compound & symmetry & theory & remark & magnetization M [μ_B/atom] \\
\hline
I₈Mg₃Ru & R3̄m, no. 166 & HSE06+D3 & - & 0.00 \\
Au₈In₃MnPd₁₂ & P3m1, no. 156 & DFT-r2SCAN & the magnetic order is undecided & 0.20 \\
BaS₅Si₂ & I4̄2m, no. 121 & DFT-r2SCAN & - & 0.00 \\
ordered BSe₀.₅S₀.₅ & R3m, no. 160 & DFT-HSE06 & - & 0.00 \\